Simulation summary

[r2SCANh] K7NaNb8O16F16 (P1): net magnetic moment μ = 0.0 μB/atom
[r2SCAN] In3Ga2Al5Sb8As2(-123) surface (P1): surface energy σ = 0.6 J/m^2
[r2SCAN+rVV10] AuAlO2 (P4_2/mmc): formation enthalpy = -2.0 eV atom⁻¹
[r2SCAN] Sr2CaGa8(101) surface (Immm): surface energy σ = 0.8 J/m^2
[r2SCAN+rVV10] LaZnPO (P4/nmm): formation enthalpy = -2.1 eV atom⁻¹
[HSE06] BeAlB3O7 (P-43m): calculated electronic band gap = 9.3 eV
[r2SCAN] NbMo2Ge2 (P4/mbm): ρ = 9.08 g/cm3, formation energy ΔE_cp relative to the most competing phases = 205 meV/atom, cohesive energy per atom = 5.17 eV atom⁻¹, density of states at the Fermi level = 0.69 per eV per atom
[r2SCAN+U] KMoO2 (R-3m), temperature: 300: four-phonon contribution to the total scattering rate of heat-carrying phonons at room temperature (BTE, r2SCAN+U) = 30.6 %, phonon mean free path at 50% cumulative lattice thermal conductivity at room temperature (BTE, r2SCAN+U) = 18.9 nm